- Na2TiTe3O12 (C2/m): DFT (r2SCAN) quadrupole coupling size (Ti) 11.9 MHz, highest NQR line (Ti) 2.38 MHz
- ScMn3B2 (P6/mmm): DFT (r2SCAN) quadrupole coupling size (Mn) 55.3 MHz, highest NQR line (Mn) 16.6 MHz, field gradient Vzz (B) -0.55 ×10²¹ V/m², field gradient's asymmetry (B) 0.00, quadrupole coupling size (B) 0.538 MHz, highest NQR line (B) 0.269 MHz
- Cs2HfMo3O12 (C2/c, no. 15): DFT (r2SCAN) quadrupole coupling size (Hf) 649 MHz, highest NQR line (Hf) 126 MHz
- Sc2ZrFeCu2Al3 (Amm2): DFT (r2SCAN) quadrupole coupling size (Zr) 9.08 MHz, highest NQR line (Zr) 2.47 MHz, field gradient Vzz (Fe) -4.34 ×10²¹ V/m², field gradient's asymmetry (Fe) 0.42, field gradient Vzz (Cu) -3.85 ×10²¹ V/m², field gradient's asymmetry (Cu) 0.92
- ThOSe (P4/nmm, no. 129): DFT (r2SCAN) quadrupole coupling size (O) 0.167 MHz, highest NQR line (O) 0.050 MHz, field gradient Vzz (Se) -3.17 ×10²¹ V/m², field gradient's asymmetry (Se) 0.00
- ZnScF5 (C2/c, no. 15): DFT (r2SCAN) quadrupole coupling size (Sc) 17.7 MHz, highest NQR line (Sc) 3.65 MHz
- Cs2KAm2Si4O14 (Cmmm, no. 65): DFT (r2SCAN) quadrupole coupling size (K) 1.57 MHz, highest NQR line (K) 0.874 MHz, field gradient Vzz (Si) 2.37 ×10²¹ V/m², field gradient's asymmetry (Si) 0.93
- TiCrNi6 (P-6m2, no. 187): DFT (r2SCAN) quadrupole coupling size (Cr) 1.38 MHz, highest NQR line (Cr) 0.691 MHz